DFT results

MgTiZr2C in P4/mmm by PBEsol → lowest zone-center optical phonon frequency (negative if imaginary) 172.1 cm⁻¹, phonon contribution to the basal-plane electrical resistivity at 300 K 34.58 μΩ cm, phonon-limited resistivity along the c axis at 300 K 35.64 μΩ cm, electron-phonon coupling strength λ 0.353, electron mean free path at 300 K 4.439 nm
MgAgAs-type TiPtGe, +1.5% uniaxial strain along [110] by r2SCAN+D3(BJ)-ATM → lowest zone-center optical phonon frequency (negative if imaginary) 194.1 cm⁻¹, average high-frequency dielectric constant 17.45, direction-averaged n(0) 4.178
Ti3CuZn2 in P4mm by PET-OMat-S (machine-learned potential) → lowest zone-center optical phonon frequency (negative if imaginary) 100.4 cm⁻¹
TiAgZnGa in P4mm by PET-OMAD-S (machine-learned potential) → lowest zone-center optical phonon frequency (negative if imaginary) 87.16 cm⁻¹
InAl6P7 in Imm2 by MACE-MPA-0 (machine-learned potential) → lowest zone-center optical phonon frequency (negative if imaginary) 63.50 cm⁻¹
ScZrRuPt in F-43m by PET-OMat-S (machine-learned potential) → lowest zone-center optical phonon frequency (negative if imaginary) 100.4 cm⁻¹
Sr2AlO3H in I4mm, at 12 GPa by PBEsol → lowest zone-center optical phonon frequency (negative if imaginary) 148.1 cm⁻¹, average high-frequency dielectric constant 3.963, direction-averaged n(0) 1.991, n_e − n_o 0.039
Ta3TiC2Sn2 in P3m1 by PET-OMAD-S (machine-learned potential) → lowest zone-center optical phonon frequency (negative if imaginary) 55.69 cm⁻¹